DFT results

Formula, Space group, Case, Theory, Computed band gap [eV], measured
cubic BIn3N4, P-43m, under 9 GPa pressure, HSE06, 0.96, -
tetragonal copper aluminium ditelluride, I-42d, (001) plane strained biaxially by -0.8%, optB86b-vdW+U, 1.48, unstrained CuAlTe2 (I-42d): band gap 2.06 eV